Calculated properties

DFT-LDA gives monoclinic Fe3NiAu4 (space group #10) (remark: doubtful: the cell and its end members may not have kept one structure) an alloy formation enthalpy from the P2/m parent compounds Fe3Ni5 and Fe3Au5 of 7.386 meV per atom.
DFT-LDA predicts that monoclinic Fe3Ni3Au2 (space group #10) (remark: doubtful: the cell and its end members may not have kept one structure) has an alloy formation enthalpy from the P2/m parent compounds Fe3Ni5 and Fe3Au5 of 63.46 meV per atom.